{"formula": "Zr3Al", "sg": "Pm-3m", "xc": "r2SCAN+SOC", "remark": "not checked against measurements", "Drude plasma frequency squared, (ħω_p,D)² [eV²]": 14.0}
{"formula": "body-centered cubic Li", "xc": "RPBE", "remark": "not checked against measurements", "Drude plasma frequency squared, (ħω_p,D)² [eV²]": 44.3}